Simulation summary

r²SCAN+rVV10 run on AcI3 (P-6) finished: density = 5.35 g/cc, energy above the convex hull of competing phases = 40 meV atom⁻¹, E_coh = 3.85 eV per atom
GW (G0W0@HSE06) run on Cd15SnGe16N32 (P1), start: HSE06 finished: calculated energy gap = 1.08 eV
r2SCAN meta-GGA run on TlRu2O6 (Fd-3m) finished: mean atomic volume = 14.0 A^3/atom
r²SCAN+rVV10 run on ordered In0.75Ga0.25Te (P6_3/mmc) finished: net magnetic moment μ = 0.00 μ_B/atom
r2SCAN meta-GGA run on Sr2Ca4PbSiO2 (I4/mmm) finished: mean atomic volume = 23.3 A^3/atom
HSE06 hybrid DFT run on Ca2ScGaO5 (Pnma) finished: calculated energy gap = 4.50 eV
r2SCAN meta-GGA run on Mo2SiC (P63/mmc), (10-10) surface finished: γ_surf = 1.36 J m⁻²
r2SCAN meta-GGA run on La2Zn17 (R-3m) finished: shear modulus = 61 GPa, Young's modulus = 148 GPa